Simulation summary

Within HSE06//r2SCAN+rVV10, the removal of one surface atom as CCl4(g) on clean 4H-SiC(11-20) after uptake of 11.2 HCl/nm² (periodic surface cell, 1.07 nm² in area) (remark: not checked against measurements; a rebuilt layer, which a real surface needn't reach; an upper bound) is found to have an energy cost of removal at the easiest site found, with any ligands abstracted from the surface of 8.16 eV.
Co on the Zr site (CoZr) in m-zirconium oxide (charge -1, spin 2, about C1 symmetry, nucleus: O with 1 Co at 1.89 Å and 2 Zr at 2.06 to 2.16 Å, 1.89 Å from the atom with the most spin) was studied in HSE06, where its isotropic part of the ¹⁷O hyperfine tensor equals -19.3 MHz, its anisotropic ¹⁷O hyperfine coupling constant b (A∥ = a + 2b) equals -4.16 MHz, its electric quadrupole interaction constant eQV_zz/h of O-17 equals -2.53 MHz, its asymmetry of the EFG tensor equals 0.29, its Voronoi spin population of the atom equals 0.213 electrons and its s contribution to the site's PAW-sphere spin magnetisation equals 0.010 electrons.